Computed values

ordered AlAs₀.₅Sb₀.₅ in P3m1, substitutional Sn on the As site, 1 in 9 / PBEsol / a-axis lattice constant 4.193 angstrom / lattice parameter c 6.923 angstrom / average distance from the dopant site to its 4 nearest neighbors 2.620 angstrom / ΔV/V (per-atom volumes) 1.287 %